First-principles data

compound	symmetry	system	functional	remark	result
a-SiO2 with a surface fluorine concentration of 4.1 at./nm²	-	etch step (*O)3SiF + HF(g) + HF(g) → (*O)2SiF2 + *OH + HF(g) (HF breaking the Si-O back bond, with a second HF as the proton's relay), at the Si that starts bonded to F at 1.56, O at 1.61, O at 1.62 and O at 1.64 Å, whose 1.64 Å bond breaks, 1.45 nm² cell	HSE06-D3(BJ)//r2SCAN+rVV10 with a CCSD(T) cluster correction	not checked against measurements; one patch of a glass that a learned potential made; one site of one small amorphous model; the surface is metastable, as it has a lower form	co-adsorption energy of both molecules before reaction (negative if bound) -0.58 eV; reaction energy (from the separated reactants to the separated products) -1.18 eV; reaction energy (from the separated reactants to the adsorbed products, before desorption) -1.49 eV; desorption energy of the gaseous product 0.31 eV
non-crystalline In–Ga–Zn oxide with [In]:[Ga]:[Zn] = 3:2:1	-	In atom (bonded to 6 O; 3.66 Å from the defect) at interstitial H (charge -1; as H on metal; nearest metals In at 1.8 Å, Ga at 2.0 Å, Zn at 2.0 Å, Ga at 2.8 Å and Ga at 3.1 Å)	LAK on r2SCAN geometries	such values missed their lab check, which had only other elements; a learned potential made the glass; usually not the lowest form at this charge	quadrupole coupling C_Q of ¹¹⁵In -136 MHz
Co	P63/mmc, no. 194	[0001]-oriented step edge on the (10-10) face, unreconstructed, one layer high	RPBE on rescaled PBEsol geometries	the same calculation in r2SCAN+rVV10 missed its lab check	ratio of step energies (this one's per length to that of the step along [-12-10]) 1.12; step formation energy per length (extrapolated to an isolated step from terraces 3.7 to 13.5 Å wide) 119.8 meV/Å
oxygen vacancy with added hydrogen near the interface between HfO2 and (001) germanium	-	0.4 Å into the amorphous HfO2 from interface 1, the upper (001) face of Ge against HfO2	hybrid DFT (HSE06)	one site in one model; the passivant doesn't stay bonded at the defect	net spin moment (charge state -1) 0.00 μB; length of the H atom's shortest bond, to O (charge state -1) 0.966 Å; intrinsic atomic orbital (IAO) charge of the H atom (charge state -1) 0.39 e
P42/nmc tetragonal Hf0.25Zr0.75O2, Sr on 6.25% of cation sites, compensating O vacancies on 3.12% of O sites	-	stress-free, one quasi-random Zr23Hf7Sr2O62 cell	r2SCAN+rVV10	not checked against measurements; the tetragonal cell is distorted, and is tetragonal only on average; nearer to cubic than to tetragonal	calculated band gap (counting any defect levels) 4.45 eV
TiN(001)/P4mm-KNbO3(001)/TiN(001) capacitor under short-circuit boundary conditions	-	16 cation planes thick, ending in NbO2 below and KO above, rock-salt TiN strained to fit the film, started as one domain, polarized toward the top interface, polarity named as it started	RPBE on r2SCAN+rVV10 geometries	the same calculation in HSE06 missed its lab check; the electrode is strained by up to 6.0%; the film split into two opposed domains, so its polarization and field are only means; carriers spilled into the film in r2SCAN+rVV10, so barriers and fields reflect a pinned band edge, not the interface; rough, as the potential in the film isn't linear	electron barrier (interface that the polarization points away from) -0.33 eV; electron barrier (interface that the polarization points toward) -0.64 eV; hole barrier (interface that the polarization points away from) 1.91 eV; hole barrier (interface that the polarization points toward) 2.22 eV
Pt	Fm-3m	Rh on Pt's site at the top of the slip by 1/6[11-2] on (111)	DFT (r2SCAN)	this method probably overstates the magnetism	relaxation volume (far from the fault) -1.2 Å³
hydroxylated m-ZrO2(-111) surface at a bridging OH coverage of 4.5 nm⁻²	-	band of the Zr-O stretch of O bonded to Mo and Zr (mixed with the antisymmetric Zr-O stretch of O bonded to Mo and three Zr; Mo-O stretch of O bonded to Mo and three Zr; one mode per cell) at the reacting site after the step O-H* + MoO2Cl2 → O-MoO2Cl* + HCl, 1.3 nm² cell	r2SCAN+rVV10	the product may have lower forms; less sure, as it couples to atoms that were held	share of the named motion in the band 37 %
non-crystalline In–Ga–Zn oxide with [In]:[Ga]:[Zn] = 2:1:2	-	O atom (bonded to 4 Zn; to 1 Ga and 3 Zn without the defect; 3.79 Å from the defect) at interstitial H (charge +1; as a hydroxyl; nearest metals Zn at 2.5 Å, Zn at 2.6 Å, In at 2.8 Å, In at 2.8 Å and In at 3.2 Å)	DFT (r2SCAN)	such values missed their lab check; a learned potential made the glass; includes a lasting rearrangement of the glass	quadrupole coupling C_Q of ¹⁷O 1.79 MHz; field-gradient asymmetry η 0.72
4H-SiC	P63mc	Mo on Si's site, 4H polytype, charge 0, spin 1, on the quasi-cubic site of Si, about C3v symmetry, nucleus: Si with 4 C at 1.86 to 1.89 Å, 3.12 Å from the atom with the most spin, mean of 9 alike	hybrid DFT (HSE06)	-	net spin on the atom (in its Voronoi cell) 0.018 electrons; net s spin on the atom (in its PAW sphere) 0.005 electrons; net p spin on the atom (in its PAW sphere) 0.008 electrons
GaN(10-10)-supported Mn_5 cluster (bare support)	-	lowest form found, unreacted with the surface	r2SCAN+rVV10	this method missed its lab check; the intact adatom is only metastable	binding energy per atom against isolated adatoms (positive if bound) 0.41 eV; energy to detach one atom as an isolated adatom 1.05 eV
m-HfO2	-	Ba substitutional on Hf paired with a C substitutional on O (Ba_Hf–C_O), charge +1, spin 1/2, on the O site with 3 Hf at a mean 2.08 Å, about C1 symmetry, nucleus: C with 2 O at 1.40 to 1.42 Å and 2 Hf at 2.37 to 2.46 Å, part of the defect and with the most spin	PBEsol on HSE06 geometries	this charge is never the stable one	isotropic ¹³C hyperfine coupling a 71.6 MHz; axial ¹³C hyperfine coupling b (A∥ = a + 2b) 59.5 MHz; net spin on the atom (in its Voronoi cell) 0.556 electrons
diamond(111), with one H on each top C atom, after replacing 13.7 H per nm² by F	-	removal of one surface atom as CF(g), 0.88 nm² cell	HSE06//r2SCAN+rVV10	not checked against measurements; an upper bound	removal energy (at the easiest site found, with any ligands taken from the surface) 9.47 eV
ferroelectric o-phase (Pca21) HfO2 (001) layer between two grounded Ti-terminated TiN (111) contacts	-	8 cation planes thick, rock-salt TiN strained to fit the film, abrupt single-domain model, polarization counted from cubic fluorite, with 1 O removed for each outermost cation at its top interface, polarized toward the top interface, at the interface that the polarization points toward	r2SCAN+rVV10	not checked against measurements; the film reconstructed here	areal density of contacts from the film's Hf to the electrode's Ti 29.3 per nm²; shortest length of contacts from the film's Hf to the electrode's Ti 2.82 Å; mean length of contacts from the film's Hf to the electrode's Ti 3.27 Å
non-crystalline In–Ga–Zn oxide with [In]:[Ga]:[Zn] = 1:4:1	-	Ga atom (neighbours O at 1.91, 1.96 and 1.96 Å; H at 1.67 Å; nearest metal Ga at 2.64 Å; 1.67 Å from the defect) at an O vacancy with one H 2.2 Å away (charge 0; as H on metal; the missing O was bonded to 3 Ga; the metals nearest to the vacant site are Ga at 1.6 Å, Ga at 1.7 Å, Ga at 2.4 Å, Ga at 3.7 Å and Ga at 3.7 Å)	LAK on r2SCAN geometries	a learned potential made the glass; this form is never the stable one in HSE06	net s spin on the atom (in its PAW sphere) -0.007 electrons; net p spin on the atom (in its PAW sphere) 0.073 electrons; net d spin on the atom (in its PAW sphere) 0.024 electrons
Ge	Fd-3m, no. 227	(1 1 1) surface, 29.5 Å slab, cut between atomic planes 2.46 Å apart, reconstructed in a cell of 4.02 × 6.96 Å, on one of the slab's two faces, for the Ge atom 1.47 Å below the outermost atom	DFT (r2SCAN)	-	Bader charge (the lower of its 2 distinct values) -0.02 e; Bader charge (the higher of its 2 distinct values) 0.02 e; shortest Ge-Ge distance (the lowest of its 3 distinct values) 2.433 Å; shortest Ge-Ge distance (the 2nd lowest of its 3 distinct values) 2.436 Å; shortest Ge-Ge distance (the highest of its 3 distinct values) 2.465 Å